Simulation summary

[r²SCAN+rVV10] CaBiCuSe3 (space group P2_1/m): bulk over shear modulus = 2.29, longitudinal sound speed = 3.64 km/s, transverse sound speed = 1.91 km/s, mean sound speed = 2.14 km/s, Debye temperature = 219 K, minimum lattice thermal conductivity = 0.49 W/(m K)
[r²SCAN+rVV10 shifted to the HSE06 gap] MgHg2Cl6 (space group P-1): onset of direct absorption at 1 per μm = 4.20 eV, calculated onset above band gap = 0.41 eV, onset of direct absorption at 10 per μm = 4.74 eV, direct absorption at 589 nm = 0.00 per μm, efficiency of an ideal solar cell 0.5 μm thick by direct absorption = 0.0 %